{"formula": "15 micron thick silicon with a doping level of 5E14/cm³ and containing Te-Sn centers", "xc": "drift-diffusion with capture rates from HSE06-corrected PBE levels and PBE couplings", "log10 of the dark current [A/cm²]": -19.1}